DFT results

[r2SCAN+rVV10] 3-layer MoSe2 slab with the stacking sequence AbA BcB CaC, sites lettered from the bottom, anions in capitals, in an applied vertical field D/ε0, positive upward, atoms held fixed (remark: not checked against measurements): perpendicular electronic 2D polarizability α_2D/ε_0 (slope of potential step vs. external field) = 16.73 Å